Computed values

[r²SCAN] SnPd2Mg3 in P4/mmm: imaginary dielectric function ε2 (interband only) at 0.5 eV = 44, imaginary dielectric function ε2 (interband only) at 0.75 eV = 43, imaginary dielectric function ε2 (interband only) at 1 eV = 48, imaginary dielectric function ε2 (interband only) at 1.25 eV = 37, imaginary dielectric function ε2 (interband only) at 1.5 eV = 26, imaginary dielectric function ε2 (interband only) at 2 eV = 14
[r2SCAN+rVV10] Lu2Cs2Sb2S in I4/mmm: lutetium 5d density of states at the Fermi energy per eV per lutetium atom = 0.075, lutetium 4f density of states at the Fermi energy per eV per lutetium atom = 0.003, antimony 5s density of states at the Fermi energy per eV per antimony atom = 0.005, antimony 5p density of states at the Fermi energy per eV per antimony atom = 0.60, sulfur 3p density of states at the Fermi energy per eV per sulfur atom = 0.049
[r²SCAN] Li2BiPaO6 in R-3: E_f = -2.35 eV/atom
[r²SCAN] In5Mg3Ba2 in P-4m2: CIE L* = 79, a* (CIELAB colour) = 2, CIELAB b* = 2, metric chroma C*ab = 3
[HSE] PbSr3H2 in Cmcm: calculated energy gap = 0.50 eV
[r²SCAN] AuLi3Se2 in Ibam: average QTAIM atomic volume of Li = 3.8 Å3, average QTAIM atomic volume of Au = 29.7 Å3, average QTAIM atomic volume of Se = 38.0 Å3
[r2SCAN+rVV10] YSmRb2Se4 in P2/m: conduction-band effective mass = 0.55 m₀
[r²SCAN] Yb2Te4SO14 in P-1: calculated energy gap = 0.53 eV
[r²SCAN] Al3Pt4ScSr2 in P-4m2: spectral width of the hyperbolic regime = 0.00 eV, average interband ε₂ between 800 and 2500 nm = 35
[r2SCAN+rVV10] SnHgSe in Cmme: bulk resistivity times mean free path along the axis where the product is largest = 55.4 ×10⁻¹⁶ Ω m²
[r2SCAN+U] UKRb2Br6 in C2/m: mh at 9° to [100] = 31 m₀
[r²SCAN] InZnLiCl6 in P-31c: magnitude of CQ(Zn) = 0.238 MHz, frequency of the uppermost Zn NQR line = 0.071 MHz, indium electric field gradient (Vzz) = 1.20 ×10²¹ V/m², asymmetry parameter of the electric field gradient at In = 0.00, magnitude of CQ(In) = 22.3 MHz, frequency of the uppermost In NQR line = 3.72 MHz
[r2SCAN+rVV10] ReOBr4 in I4/m: DOS at the Fermi level = 0.35 per eV per atom
[r²SCAN] LaYSbO2 in I4mm: La 5d electron count per atom (filled states) = 1.4, La 5d-band center vs. EF (occupied states) = -4.00 eV, La 4f electron count per atom (filled states) = 0.2, La 4f-band center vs. EF (occupied states) = -3.33 eV, Y 4d electron count per atom (filled states) = 1.4, Y 4d-band center vs. EF (occupied states) = -4.01 eV
[r²SCAN] Ga2ZnCu4Mg in P4/mmm: volume-normalized absorption cross section of a small nanosphere in water (400–700 nm) = 11 μm²/μm³, volume-normalized absorption cross section of a small nanosphere in water (700–1350 nm) = 6.3 μm²/μm³
[r2SCAN+U] Co3La2SrO9 in C2/c: elastic stiffness C44 = 69.3 GPa, elastic stiffness C55 = 71.0 GPa, elastic stiffness C66 = 76.2 GPa, elastic stiffness C15 = -0.3 GPa, elastic stiffness C25 = -20.5 GPa, elastic stiffness C35 = 5.6 GPa